In the lab, CrSi (P213) shows a band gap of 0 eV (metallic, no gap). CrSi in P21/c was studied in WC, where its calculated band gap equals 0.00 eV.